SCAN gives tetragonal WCu₂Ni (I4/mmm) a calculated band gap of 0.00 eV.

AM05 predicts that Zr3TiN4 (Pmm2) has a calculated band gap of 0.00 eV.

PBEsol+D3 gives trigonal Mg₂In₂S₃Te₂ (P3̄m1) a calculated band gap of 1.30 eV.

mTASK gives Cs2AgRhCl6 (P-3m1) (+2% biaxial strain in the (10-10) plane) a calculated band gap of 2.03 eV.

LDA gives rhombohedral KBiTe₂ (R3̄m) a calculated band gap of 0.99 eV.

DD-RSH-CAM gives tetragonal Cs₂ZrBr₅I (I4mm) ((100) plane strained biaxially by +1.6%, remaining dimensions unchanged) a calculated band gap of 4.83 eV.

HSE06 predicts that hexagonal BaPtTe (P6̄m2) has a calculated band gap of 0.00 eV.

HSEsol gives monoclinic La₂PdSi₃ (C2) a calculated band gap of 0.00 eV.

PBEsol+SOC gives tetragonal TaRh₂Ga (I4/mmm) (cell parameters taken from HfRh₂Ga) a calculated band gap of 0.00 eV.

HSE06 gives tetragonal Ti₃InSi₂ (P4/mmm) a calculated band gap of 0.00 eV.

r2SCAN predicts that tetragonal CaAg₂Ge₂ (I4/mmm) (+2% [110] uniaxial strain) has a calculated band gap of 0.00 eV.

DD-PBE0 gives InAlBP3 (Cm) a calculated band gap of 1.15 eV.